Calculated properties

Crystal, Symmetry, Case, Theory, Remark, Result
aqueous half-reaction [MoO3F(H2O)2]⁻ + H⁺ + e⁻ ⇌ [MoOF(OH)3]⁻ + H2O, -, -, r2SCAN-D4/SMD//B3LYP-D4 with 12 explicit outer waters, the method's mean absolute error on like measurements is 0.30 V, standard-state reduction potential referenced to SHE -0.35 V
gas-phase dissociative electron attachment e⁻ + AlMe2(OSiMe3) → AlMe(OSiMe3)⁻ + CH3, -, -, PBE0-D3(BJ)//ωB97X-D3(BJ), not checked against measurements, 0 K thermochemical limit for the reaction 2.35 eV
beta-silicon nitride, -, "Cr incorporated on the Si sublattice (CrSi), charge q = 0, 2S = 2, direction-averaged", r2SCAN + T-matrix and Boltzmann transport, this method missed its lab check; leaves out scattering by the defect's spin or reorientation; this method makes the pure crystal's conductivity far too high, lattice heat conductivity for 1 × 10¹⁷ defects per cubic centimetre at room temperature 205 W/m-K; lattice component of the thermal conductivity at room temperature with 1 × 10¹⁸ defects per cm³ 201 W/m-K; κ_L at room temperature with 1 × 10¹⁹ defects/cm³ 178 W/m-K; lattice thermal conductivity at room temperature for a defect concentration of 1 × 10²⁰ cm⁻³ 106 W/m-K; phonon heat conductivity for 1 × 10²¹ defects per cubic centimeter at room temperature 44.2 W/m-K
hydroxylated MgO(111) surface with 13.1 bridging OH groups per nm², -, "surface O atom (bonded to H and 3 Mg, and to O of the adsorbate; donating 2 H bonds to O; 0.2 Å above the adsorbate-free surface's top heavy atom) beside adsorbed atomic O, adsorbate coverage of 1.09 per nm²", r2SCAN+rVV10, "at best metastable, as a reacted form is lower", O–H bond length 0.97 Å; shortest O–Mg bond length 2.19 Å; length of the longest oxygen–magnesium bond 2.31 Å; O–O bond length to the adsorbate 1.50 Å; r(H···O) of the shortest donated H-bond 2.18 Å
the aqueous oxidation of the Ge-Si bond of Ge(OSiH3)(SiH3)2-SiH3 (a cluster model of SiGe under its native oxide) by HO2⁻, -, "3 further explicit waters, etchant at 1 mol/L, an alternative to the lowest path found, multistep oxidation", r2SCAN-D4/SMD//B3LYP-D4, this method missed its lab check; the vibrations don't confirm a saddle; ωB97M-V's barriers for Ge and SiGe are far above those from measured etch rates, "free energy of activation ΔG_act (25 °C, max. rise from reactants or any prior minimum) 26.7 kJ mol⁻¹"
gas-phase dissociation WO2Me2⁺ → W(O)Me2⁺ + O, -, -, ωB97M-V//ωB97X-D3(BJ), not checked against measurements, D(0 K) 4.35 eV
surface reaction SiH3F_ads → SiH2F_ads + H_ads on single-crystal Rh(111), -, -, harmonic transition-state theory on RPBE//rev-vdW-DF2, it probably has a faster way to split; no saddle was found on the path; a reactant or product has no intact minimum; further bonds break past the saddle, "300 °C reverse rate constant per site at unit coverages, log10(k/s⁻¹) 5.8"
Ir (iridium), Fm-3m, "freestanding (110) thin film (t = 0.68 nm), 5 ML thick", RPBE on rescaled r2SCAN geometries, this method missed its lab check on elements' work functions, work function 4.58 eV
amorphous indium gallium zinc oxide with an atomic ratio of In:Ga:Zn = 3:1:1, -, "In atom (bonded to 6 O at 2.12 to 2.40 Å), defect-free, melt-quenched sample 4", HSE06 on r2SCAN geometries, "such values missed their lab check, which had only other elements; a learned potential made the glass", ¹¹⁵In quadrupolar coupling constant C_Q 216 MHz
CH2C(C)CCCH adsorbed on Ru(10-15), -, -, optB88-vdW//rev-vdW-DF2, the same calculation in rev-vdW-DF2 missed its lab check, formation energy with CH4(g) and H2(g) as reference states 6.07 eV
CN adsorbed on Co/Si-terminated CoSi(100), -, -, r2SCAN+rVV10//rev-vdW-DF2, the same calculation in rev-vdW-DF2 missed its lab check; the slab's lower magnetic state isn't used, "reaction energy to form it from the gases CH4, NH3 and H2 2.48 eV"
amorphous-phase Nb2O5, -, "one Ar atom, most stable site in a single supercell, center 2.89 Å from the nearest unperturbed host atom, shortest guest–host distance d(Ar–O) = 2.95 Å, static", r2SCAN+rVV10, a learned potential made the glass, highest harmonic normal-mode frequency of the gas species with the glass network fixed 120 cm⁻¹; 2nd highest harmonic frequency from the guest-only partial Hessian 90 cm⁻¹; 3rd highest harmonic frequency of the guest (host atoms fixed) 50 cm⁻¹
amorphous indium gallium zinc oxide with an atomic ratio of In:Ga:Zn = 5:1:3, -, "O atom (bonded to 2 In and 1 Zn; 3.18 Å from the defect) at interstitial H (charge -1; as a hydroxyl; nearest metals Zn at 2.6 Å, In at 2.8 Å, In at 2.9 Å, In at 3.1 Å and In at 3.1 Å)", r²SCAN, "such values missed their lab check; a learned potential made the glass; metals trap two of the electrons, and in HSE06 such forms are almost never as stable as charge +1; includes a lasting rearrangement of the glass", oxygen-17 quadrupolar coupling C_Q 5.18 MHz; quadrupolar asymmetry parameter η_Q 0.65
amorphous Al2O3 with 7.2 OH/nm², -, "reaction Ru(tmm)(CO)3 → Ru(tmm)(CO)2* + CO (Ru(tmm)(CO)3 = tricarbonyl(trimethylenemethane)ruthenium) at a full inhibitor layer of ethanol (bound by EtOH + OH* → C2H5O* + H2O; 5.4 per nm²), 1.11 nm² of surface per supercell", r2SCAN+rVV10, "not checked against measurements; from a constrained structure, not a true saddle; one patch of a glass that a learned potential made; the slab has a lower form", "saddle-point energy relative to the isolated reactants 4.25 eV; barrier height measured from the adsorbed state 4.82 eV; shift of the transition-state energy by the inhibitor, inhibited less uninhibited surface, each at its best site 3.46 eV"
CNH2* → NH2* + C* on Al/Co-terminated CoAl(110), -, -, harmonic transition-state theory on rev-vdW-DF2, this method missed its lab check on barriers, "log10 of the rate constant of the forward reaction in s⁻¹ at 200 °C -2.9; log10 of the rate constant of the forward reaction in s⁻¹ at 300 °C -0.1; log10 of the rate constant of the forward reaction in s⁻¹ at 400 °C 1.8; 300 °C reverse rate constant per site at unit coverages, log10(k/s⁻¹) 3.9"
polar orthorhombic (Pca21) ZrO2 with Dy on 6.25% of the cation sites and compensating vacancies on 1.56% of the O sites, -, "fully relaxed, single Zr30Dy2O63 SQS", HSE06, not checked against measurements, ε_∞ (mean) 4.61
TaSi2 (tantalum disilicide), P6_222, "Au diffusing by the vacancy mechanism, replacing silicon, with a silicon-site vacancy as its partner", r²SCAN, not checked against measurements; activation energies built on it missed their lab check, "migration barrier within the (001) plane 0.95 eV; E_m (3D), upper bound 0.97 eV; energy of the highest solute–vacancy exchange transition state above the lowest-energy solute–vacancy pair 0.82 eV"
AlSb, F-43m, interstitial Mg, DD-RSH-CAM, the guest may have taken a host atom's site, nearest-neighbor Mg-Sb distance (charge state 0) 2.64 Å
dissociation of gaseous Ge(OH)2⁻ into Ge(OH)⁻ and OH, -, -, ωB97M-V//ωB97X-D3(BJ), not checked against measurements, D(0 K) 4.02 eV
Ge(110):H, -, "reaction GeH4(g) + H* → GeH3* + H2(g) (exchange with a surface group; the molecule's Ge atom gives one of its own H atoms to the leaving group, and takes the surface's) at a surface Ge atom, slab model with a 1.36 nm² lateral cell", r2SCAN+rVV10, -, "ΔE_ZPE of adsorption, prior to reaction 0.02 eV; zero-point energy correction to the reaction energy from the separated reactants to the separated products -0.10 eV"
GaN (gallium(III) nitride), -, "As–As defect pair (AsN–AsN), charge 0, atom: As with 4 Ga at 2.24 to 2.27 Å, part of the defect", HSE06 ΔSCF on r2SCAN geometries, such values missed their lab check, ΔE_B(As 3d) relative to As_Ga (q = +2) -5.17 eV
O2 on hydroxylated monoclinic HfO2(001) with 7.6 bridging OH per nm², -, "not dissociated, surface concentration 0.95E14 cm-2", r2SCAN+rVV10, -, "distortion energy of the surface on adsorption 0.01 eV; adsorbate strain energy (distortion/interaction analysis) 0.00 eV; adsorbate-slab interaction energy, excluding deformation energies -0.23 eV; nonlocal dispersion contribution to the adsorption energy -0.13 eV; change in zero-point vibrational energy on adsorption 0.02 eV; highest-frequency harmonic mode of the adsorbate 1608 cm⁻¹"
exit-channel complex of the gas-phase Al(CH3)3 + SiCl(OSiH3)3 → Al(CH3)2Cl + Si(CH3)(OSiH3)3 reaction, -, singlet; second reactant: a molecular model of a chloride; surface modeled: silica, ωB97X-D3(BJ), -, scissile Al–C bond distance 3.83 Å; Mayer bond index of the Al-C bond that the reaction cleaves 0.00; scissile Si–Cl bond distance 3.37 Å; Mayer bond index of the Si-Cl bond that the reaction cleaves 0.07; aluminum–chlorine distance for the bond that the reaction forms 2.17 Å; MBO(Al–Cl) for the bond formed during the reaction 0.94
surface reaction Al(CH3)F_ads → Al(CH3)_ads + F_ads on single-crystal W(110), -, -, rev-vdW-DF2, this method missed its lab check, activation barrier relative to the adsorbed reactant 0.44 eV